NiPd$_3$Zn (C2/m, No. 12) by r2SCAN meta-GGA -> E$_f$ -0.25 eV per atom
TlAgZn$_2$Cl$_6$ (C2/c, No. 15) by r2SCAN+rVV10 -> EFG V$_{zz}$ (Tl) 7.13 ×10²¹ V/m², η$_Q$(Tl) 0.54, EFG V$_{zz}$ (Ag) -11.6 ×10²¹ V/m², η$_Q$(Ag) 0.09, EFG V$_{zz}$ (Zn) 2.89 ×10²¹ V/m², η$_Q$(Zn) 0.58
Y$_5$CTe$_5$ (C2/m, No. 12) by r2SCAN+rVV10 -> DOS(E$_F$) 0.26 per eV per atom
TRHSe (C2/c, No. 15) by r2SCAN meta-GGA -> m*$_{DOS}$ (electrons) 0.58 m0, N$_C$ (300 K) 1.1e+19 cm⁻³, spacing of the two lowest CBs 0.91 eV, effective mass of holes 9.1 m0, effective hole mass for density of states calculations 9.3 m0, VB effective density of states at 300 K 7.1e+20 cm⁻³
La$_3$YSc$_3$Se$_8$ (R-3m, No. 166) by r2SCAN+rVV10 -> reflectance trough wavelength 550 nm, reflectivity at the bottom of the spectral dip 9 %
LiHg2Br5 (P1) by r2SCAN+rVV10 -> effective electron mass at 19° to the [11−1] direction 0.42 m0, effective electron mass at 14° to the [1−10] direction 0.64 m0, effective mass m$_n$* for electrons 20° away from the c axis 0.85 m0
Bi2NiScO6 (Pc) by r2SCAN+U -> bulk modulus divided by modulus of rigidity 2.13, compressional wave velocity 5.25 km/s, transverse sound velocity 2.82 km/s, v$_m$ 3.15 km/s, Θ$_D$ 405 K, κ$_{min}$ 1.1 W/(m K)
AuInGa$_2$ (R3m, No. 160) by r2SCAN meta-GGA -> occupation n_4s per Ga atom 1.3, Ga 4s-band center vs. E$_F$ (occupied states) -5.98 eV, occupation n_4p per Ga atom 2.0, Ga 4p-band center vs. E$_F$ (occupied states) -3.73 eV
aluminium phosphite (P6$_3$/m, No. 176) by r2SCAN meta-GGA -> occupation n_3p per Al atom 0.7, occupied Al 3p band center relative to the valence band maximum -4.81 eV, occupation n_1s per H atom 1.0, occupied H 1s band center relative to the valence band maximum -3.49 eV, occupation n_3p per P atom 1.5, occupied P 3p band center relative to the valence band maximum -5.06 eV
ordered LaAs$_{0.25}$P$_{0.75}$ (Cmmm, No. 65) by r2SCAN+rVV10 -> spectral reflectance R(λ) at 450 nm 31 %, spectral reflectance R(λ) at 550 nm 31 %, spectral reflectance R(λ) at 633 nm 33 %, spectral reflectance R(λ) at 650 nm 34 %
Tl2SrNpF8 (Pmmm) by r2SCAN meta-GGA -> shortest Np–F bond length 2.22 Å, shortest Sr–F bond length 2.48 Å, shortest Tl–F bond length 2.67 Å
VWSe2S2 (P-6m2) by r2SCAN+rVV10 -> magnitude of the V spin magnetic moment with spin-orbit coupling 0.98 μ_B, total spin mag. moment incl. SO coupling 1.00 μB per formula unit
Rb2Li3GaO4 (Ibam) by r2SCAN meta-GGA -> average volume per atom 13.5 Å³/atom
PdAu6Zn (I4/mmm) by r2SCAN meta-GGA -> perceptual lightness L* 80, a* 1, yellowness (b*) 7, chroma (C*$_{ab}$) 7
Ti3SBr4Cl3 (P3) by HSE06 hybrid DFT -> computed lowest direct bandgap 2.42 eV
Y$_2$TaRu$_5$B$_2$ (P4/mbm, No. 127) by r2SCAN meta-GGA -> unscreened Drude ħω_p 3.76 eV, smallest principal value of unscreened ħω_p 3.12 eV, ħω of the lowest plasmon 13.45 eV, solar energy absorption of an opaque layer 46 %, light transmittance τ$_v$ of a 10 nm layer 22 %, bandwidth of hyperbolic dispersion 0.00 eV
Ag$_2$CuSnS$_4$ (I-4, No. 82) by r2SCAN meta-GGA -> interband ε$_2$ averaged over 800–2500 nm 4.9
Nb$_{14}$PtSn (Cmmm, No. 65) by r2SCAN meta-GGA -> optical absorption per unit volume of a small spherical particle in water between 400 and 700 nm 13 μm²/μm³, optical absorption per unit volume of a small spherical particle in water between 700 and 1350 nm 3.5 μm²/μm³
Rb$_2$Ti(IO$_3$)$_6$ (R-3, No. 148) by r2SCAN + SOC -> valence-band spin splitting 0.00 meV, k-linear spin-splitting coefficient of the valence band 0.00 eV Å, spin splitting of the conduction band 0.00 meV, linear spin-splitting coefficient of the conduction band 0.00 eV Å
Sr$_2$CoPtN (P4/mmm, No. 123) by r2SCAN meta-GGA -> E$_f$ -0.67 eV per atom
Cs2Sr2BiP (P4mm) by HSE06 hybrid DFT -> computed energy gap 1.59 eV
dysprosium(III) formate (R3m, No. 160) by r2SCAN meta-GGA -> electron eff. mass (ab plane) 1.2 m0, conduction-band effective mass along c 1.6 m0
LaMnNi$_4$ (Cmmm, No. 65) by r2SCAN meta-GGA -> d ln M/d ln V 0.58, bulk modulus of elasticity 127 GPa
Sr$_2$ZnTaO$_6$ (C2/m, No. 12) by r2SCAN meta-GGA -> Sr-4d N(E$_F$) per eV per Sr atom 0.020, Zn-3d N(E$_F$) per eV per Zn atom 0.26, Ta-5d N(E$_F$) per eV per Ta atom 0.028, O-2p N(E$_F$) per eV per O atom 0.50